| crystal | symmetry | system | theory | remark | result |
|---|---|---|---|---|---|
| Sc2BiSbS4 | #5 | - | HSE | - | calculated bandgap 0.00 eV |
| Mg2AgAlS4 | I-42m | - | r²SCAN | - | average electron effective mass 0.26 m₀ |
| barium orthogermanate | #139 | (001) face, film thickness 19.4 Å | MS-PBEl | - | valence band maximum below the vacuum level 2.84 eV |
| ZrIr5P (zirconium iridium phosphide) | #123 | neutral V_{P}, periodic cell with 28 atoms | GGA-PBEsol | - | mean density of states in a window of roughly ±0.4 eV centred on E_F 0.815 states/eV per atom |
| intermetallic LaYPt2 | #38 | (010) face, film thickness 11.5 Å | GGA-PBEsol | - | mean density of states in a window of roughly ±0.2 eV centred on E_F 0.748 states/eV per atom |
| Mo4C3 (molybdenum carbide) | #160 | (11-20) face, film thickness 4.5 Å | HSE12 | - | mean density of states in a window of roughly ±0.2 eV centred on E_F 0.225 states/eV per atom |
| K2Li4SbAs | #25 | - | LDA | - | m_h* (harmonic average over directions) 0.352 m₀; modulus of rigidity (Hill average) 14.89 GPa; VRH-averaged elastic modulus E 36.46 GPa; maximum zone-centre vibrational frequency of the computational cell 451.0 cm-1; formation energy referenced to the Pmmn phases of KLi2As and KLi2Sb 7.136 meV/atom; Poisson's ratio ν_H in the Hill approximation 0.224 |
| Ti2NbB4 | Immm | - | r²SCAN | - | mean density of states in a window of roughly ±0.4 eV centred on E_F 0.286 states/eV per atom |
| intermetallic RuIr2Co | #139 | (100) face, film thickness 5.6 Å | PBEsol+DMFT | - | largest local d moment surviving at long times in the paramagnet 0.779 μB; maximum equal-time d-shell moment 1.673 μB; quasiparticle mass enhancement 1/Z 1.492 |
| Cd4HgSe5 (cadmium mercury selenide) | #119 | - | HSE | - | formation energy -0.67 eV per atom |
| cobalt(II) hexafluoroantimonate | #2 | 2D sheet, 2 monolayers | PBEsol+DMFT | - | largest local d moment surviving at long times in the paramagnet 2.929 μB; maximum equal-time d-shell moment 2.942 μB |
| Tl2O2ClBr | #25 | 2D sheet, 2 monolayers | r2SCAN+D3(BJ) | doubtful | valence band maximum below the vacuum level 7.83 eV |
| AlGeO3 | P-31m | - | rSCAN | - | m_h* (harmonic average over directions) 0.686 m₀ |
| Sb10Se3 | R-3m | neutral Sb vacancy (site 3 of 5), 52-atom cell | r2SCAN+D3(BJ)-ATM | - | mean density of states in a window of roughly ±0.4 eV centred on E_F 0.214 states/eV per atom |
| Cd2SnGeAs4 | I-42m | (100) surface, 14.7 Å film | HISS | - | calculated bandgap 0.56 eV |
| intermetallic Au4In7Bi | #215 | neutral V_{In} (site 2 of 3), periodic cell with 24 atoms | AM05 | - | mean density of states in a window of roughly ±0.4 eV centred on E_F 0.358 states/eV per atom |
| V2Al3 | C2/m | Ge substituting for Al (14-fold site), 11.1% Ge | optPBE-vdW | doubtful: the average over energy may be far from the value at the Fermi level itself, and can even change the other way | mean density of states in a window of roughly ±0.4 eV centred on E_F 0.523 states/eV per atom |
| HfZrVS6 (hafnium zirconium vanadium sulfide) | #149 | 2D sheet, 1L | rVV10 | - | magnetic moment 0.11 μ_B/atom |
| intermetallic CaMg6Zn6 | #191 | - | r²SCAN | - | mean density of states in a window of roughly ±0.4 eV centred on E_F 0.296 states/eV per atom |
| InBiO2 (indium bismuth oxide) | - | film with its surfaces parallel to the (10-10) planes, slab thickness of about 9 Å, indexed in the ordered cell, Bi atoms nearest the surface replaced with As | HISS+SOC | - | mean density of states in a window of roughly ±0.2 eV centred on E_F 0.127 states/eV per atom |
| intermetallic Hf2ZnIn | - | film with its surfaces parallel to the (110) planes, t ≈ 8 Å, outermost In atoms replaced with Ga | HSE | - | work function 3.82 eV |
| CsK2InBr4 | I4/mmm | - | r2SCAN-L | - | average electron effective mass 0.54 m₀ |
| intermetallic FePt4 | #87 | (110) face, film thickness 13.0 Å | MEAM (force field) | - | E_surf 2.67 J m⁻² |
| BaMnPtO6 (barium manganese platinum oxide) | #149 | neutral H_{i}, periodic cell with 27 atoms | r2SCAN+rVV10 | - | net spin magnetization integrated over the cell 4 μB; maximum spin magnetic moment on a single atom 2.422 μB |
| Hf3ZrSe6Te2 | Cm | sheet, 1 layer | rVV10 | - | cleavage energy 0.38 J m⁻² |
| intermetallic PdCuSn2 | #164 | - | GGA-PBEsol | - | formation energy -0.31 eV per atom |
| Sc2PtNiZn4 | Amm2 | - | HSE | - | calculated bandgap 0.00 eV |
| RbKMnF6 (rubidium potassium manganese fluoride) | #216 | (110) face, film thickness 8.8 Å | vdW-DF-C09 | - | magnetic moment 0.33 μ_B/atom |
| Fe2P2O7 | C2/m | - | r2SCAN+rVV10 | - | maximum spin magnetic moment on a single atom 3.583 μB |
| ZrNb2C2 | Immm | (100) surface, 4.8 Å film | HSEsol | doubtful: it includes the strain energy of another functional's geometry | E_surf 3.54 J m⁻² |
| MgCd2Te3 (magnesium cadmium telluride) | #9 | (010) face, film thickness 20.6 Å | r²SCAN | - | electron affinity χ 3.70 eV |
| Cs2PtH4 (cesium platinum hydride) | #136 | (100) face, film thickness 9.1 Å | HSE12s | - | calculated direct gap E_g,dir 3.947 eV |